NiSi₃Y in Cmmm was studied in r2SCAN, where its width of the hyperbolic energy window equals 0.00 eV, its chroma √(a*² + b*²) equals 0.00, its CIE 1976 lightness (L*) equals 77, its CIELAB a* equals 0.00, its CIELAB yellow-blue coordinate b* equals 0.00 and its minimum plasma frequency over polarization directions equals 2.59 eV.
Na2Mg11Ga6 in R-3m was studied in r2SCAN, where its width of the hyperbolic energy window equals 0.00 eV, its chroma √(a*² + b*²) equals 1, its CIE 1976 lightness (L*) equals 90, its CIELAB a* equals 1, its CIELAB yellow-blue coordinate b* equals 1 and its minimum plasma frequency over polarization directions equals 4.73 eV.
Lu₇Pd₂Te₂ in Imm2 was studied in r2SCAN, where its width of the hyperbolic energy window equals 0.00 eV, its chroma √(a*² + b*²) equals 12, its CIE 1976 lightness (L*) equals 73, its CIELAB a* equals 2, its CIELAB yellow-blue coordinate b* equals 12 and its minimum plasma frequency over polarization directions equals 0.89 eV.
Within r2SCAN+rVV10, Au₄CaZn₂ in I4/mmm is found to have a width of the hyperbolic energy window of 0.00 eV, a chroma √(a*² + b*²) of 4, a CIE 1976 lightness (L*) of 87, a CIELAB a* of 0.00, a CIELAB yellow-blue coordinate b* of 4 and a minimum plasma frequency over polarization directions of 5.85 eV.
AlMgPd in P4/nmm was studied in r2SCAN, where its width of the hyperbolic energy window equals 0.00 eV, its chroma √(a*² + b*²) equals 8, its CIE 1976 lightness (L*) equals 91, its CIELAB a* equals -1, its CIELAB yellow-blue coordinate b* equals 8 and its minimum plasma frequency over polarization directions equals 6.07 eV.
GaInMg₂ in Pmmm was studied in r2SCAN, where its width of the hyperbolic energy window equals 0.00 eV, its chroma √(a*² + b*²) equals 5, its CIE 1976 lightness (L*) equals 90, its CIELAB a* equals -4, its CIELAB yellow-blue coordinate b* equals -3 and its minimum plasma frequency over polarization directions equals 7.98 eV.
Within r2SCAN+rVV10, SrZn₅ in P6/mmm is found to have a width of the hyperbolic energy window of 0.00 eV, a chroma √(a*² + b*²) of 4, a CIE 1976 lightness (L*) of 83, a CIELAB a* of -2, a CIELAB yellow-blue coordinate b* of -4 and a minimum plasma frequency over polarization directions of 5.70 eV.
Hg₃Li in P6₃/mmc was studied in r2SCAN, where its width of the hyperbolic energy window equals 0.00 eV, its CIE 1976 lightness (L*) equals 90, its flat-surface solar absorptance equals 25 %, its localised surface plasmon Q factor (−ε_1/ε_2) for 555 nm light equals 1.18, its R(555 nm) equals 77 % and its daylight transmittance at a film thickness of 10 nm equals 17 %.
Within r2SCAN+rVV10, BaHg₂Mg in P4/mmm is found to have a width of the hyperbolic energy window of 0.00 eV, a chroma √(a*² + b*²) of 18, a CIE 1976 lightness (L*) of 88, a CIELAB a* of -1, a CIELAB yellow-blue coordinate b* of 18 and a minimum plasma frequency over polarization directions of 4.19 eV.
Within r2SCAN, Al₃LiPd₄ in Im3̄m is found to have a width of the hyperbolic energy window of 0.00 eV, a chroma √(a*² + b*²) of 24, a CIE 1976 lightness (L*) of 82, a CIELAB a* of 4, a CIELAB yellow-blue coordinate b* of 24 and a minimum plasma frequency over polarization directions of 7.03 eV.
Within r2SCAN, Mg6Ga2Ge in P-62m is found to have a width of the hyperbolic energy window of 0.00 eV, a chroma √(a*² + b*²) of 5, a CIE 1976 lightness (L*) of 84, a CIELAB a* of 0.00, a CIELAB yellow-blue coordinate b* of -5 and a minimum plasma frequency over polarization directions of 4.04 eV.
Within r2SCAN, Sc₂Te₃Y in P6₃/mmc is found to have a width of the hyperbolic energy window of 0.00 eV, a chroma √(a*² + b*²) of 29, a CIE 1976 lightness (L*) of 51, a CIELAB a* of 29, a CIELAB yellow-blue coordinate b* of 1 and a minimum plasma frequency over polarization directions of 2.83 eV.